First-principles data

Task: estimate the HSE06 result for Ru₁₂AlGa₂ (No. 87) (remark: doubtful: it includes the strain energy of another functional's geometry).
Answer: energy of mixing from Ru4Ga and Ru4Al in the I4/m structure -1.344 meV/atom